Simulation summary

Calculations on AgBGeS₄ (space group #82) with WC (remark: doubtful: it includes the strain energy of another functional's geometry) yield a ΔE_f of -0.34 eV/atom. Calculations on Al6N3As2Bi (space group Cm) with PET-MAD-S 1.6 (machine-learned potential) (remark: without LO-TO splitting) yield a maximum zone-center phonon frequency (no LO-TO splitting) of 654 1/cm.